With PBEsol on r2SCAN+rVV10 geometries, we obtain for rutile TiO2 with 2 Sc for Ti and 1 O vacancy in 8 formula units (lowest arrangement found, (001) film at +2% biaxial strain, space group Imm2, the ideal rutile cell's axes a ≤ b) (remark: not checked against measurements) a mean Born dynamical charge of oxygen in the a direction of -2.64 e, an average Z*bb(O) of -2.64 e and a mean Born effective charge Z*cc of O of -3.13 e.